Calculated properties

Calculations on gaseous BH2(SMe) (name: (methanethiolato)borane) with binary-encounter-Bethe (BEB) theory on Hartree-Fock orbitals with an ωB97M-V threshold (remark: this method missed its lab check) yield a peak electron-impact TICS of 8.95 Å².
Calculations on gaseous IrCp(NH3) (name: ammine(cyclopentadienyl)iridium) with binary-encounter-Bethe (BEB) theory on G0W0 levels//ωB97X-D3(BJ) (remark: not checked against measurements) yield a peak electron-impact TICS of 27.1 Å² and an energy of the electron-impact ionisation cross-section maximum of 65 eV.
Calculations on gaseous GeMe3(O2CH) (name: (formato)trimethylgermane) with binary-encounter-Bethe (BEB) theory on Hartree-Fock orbitals with an ωB97M-V threshold (remark: this method missed its lab check) yield a peak electron-impact TICS of 16.0 Å².
With binary-encounter-Bethe (BEB) theory on G0W0 levels//ωB97X-D3(BJ), we obtain for gaseous SnH2Br (name: bromodihydridotin) (remark: this method missed its lab check) a peak electron-impact TICS of 9.80 Å².
With binary-encounter-Bethe (BEB) theory on G0W0 levels//ωB97X-D3(BJ), we obtain for gaseous Si(iPr)F2 (name: difluoro(isopropyl)silicon) (remark: this method missed its lab check) a peak electron-impact TICS of 13.4 Å².
With binary-encounter-Bethe (BEB) theory on Hartree-Fock orbitals with an ωB97M-V threshold, we obtain for gaseous LaCl3(CO) (name: carbonyltrichlorolanthanum) (remark: not checked against measurements) a peak electron-impact TICS of 16.9 Å² and an energy of the electron-impact ionisation cross-section maximum of 72 eV.
With binary-encounter-Bethe (BEB) theory on G0W0 levels//ωB97X-D3(BJ), we obtain for gaseous AlHEt (name: ethylhydridoaluminium) (remark: this method missed its lab check) a peak electron-impact TICS of 10.4 Å².
Calculations on gaseous NiCl2(AsH3) (name: (arsine)dichloronickel) with binary-encounter-Bethe (BEB) theory on G0W0 levels//ωB97X-D3(BJ) (remark: not checked against measurements) yield a peak electron-impact TICS of 14.4 Å² and an energy of the electron-impact ionisation cross-section maximum of 78 eV.
Calculations on gaseous InCl(NMe3) (name: chloro(trimethylamine)indium) with binary-encounter-Bethe (BEB) theory on Hartree-Fock orbitals with an ωB97M-V threshold (remark: this method missed its lab check) yield a peak electron-impact TICS of 17.7 Å².
With binary-encounter-Bethe (BEB) theory on Hartree-Fock orbitals with an ωB97M-V threshold, we obtain for gaseous GeCl2(C2H4) (name: dichloro(ethylene)germanium) (remark: this method missed its lab check) a peak electron-impact TICS of 14.7 Å².
With binary-encounter-Bethe (BEB) theory on G0W0 levels//ωB97X-D3(BJ), we obtain for gaseous Sb(CF3) (name: (trifluoromethyl)antimony) (remark: this method missed its lab check) a peak electron-impact TICS of 9.25 Å².
With binary-encounter-Bethe (BEB) theory on G0W0 levels//ωB97X-D3(BJ), we obtain for gaseous VO(OiPr)3 (name: triisopropoxooxovanadium) (remark: not checked against measurements) a peak electron-impact TICS of 36.6 Å² and an energy of the electron-impact ionisation cross-section maximum of 80 eV.
With binary-encounter-Bethe (BEB) theory on G0W0 levels//ωB97X-D3(BJ), we obtain for gaseous IrMe(CO)2 (name: dicarbonyl(methyl)iridium) (remark: not checked against measurements) a peak electron-impact TICS of 16.3 Å² and an energy of the electron-impact ionisation cross-section maximum of 78 eV.
Calculations on gaseous P(vinyl) (name: vinylphosphorus) with binary-encounter-Bethe (BEB) theory on G0W0 levels//ωB97X-D3(BJ) (remark: this method missed its lab check) yield a peak electron-impact TICS of 9.08 Å².
Calculations on gaseous YEtCl2 (name: dichloro(ethyl)yttrium) with binary-encounter-Bethe (BEB) theory on G0W0 levels//ωB97X-D3(BJ) (remark: not checked against measurements) yield a peak electron-impact TICS of 17.7 Å² and an energy of the electron-impact ionisation cross-section maximum of 68 eV.
Calculations on gaseous SiH2(nBu) (name: butyldihydridosilicon) with binary-encounter-Bethe (BEB) theory on Hartree-Fock orbitals with an ωB97M-V threshold (remark: this method missed its lab check) yield a peak electron-impact TICS of 14.8 Å².
Calculations on gaseous CF3OO (name: trifluoromethylperoxyl radical) with binary-encounter-Bethe (BEB) theory on G0W0 levels//ωB97X-D3(BJ) (remark: this method missed its lab check) yield a peak electron-impact TICS of 7.66 Å².
With binary-encounter-Bethe (BEB) theory on Hartree-Fock orbitals with an ωB97M-V threshold, we obtain for gaseous InMe2(O2CH) (name: (formato)dimethylindium) (remark: this method missed its lab check) a peak electron-impact TICS of 13.9 Å².
With binary-encounter-Bethe (BEB) theory on Hartree-Fock orbitals with an ωB97M-V threshold, we obtain for gaseous InBr3 (name: indium tribromide) (remark: this method missed its lab check) a peak electron-impact TICS of 15.0 Å².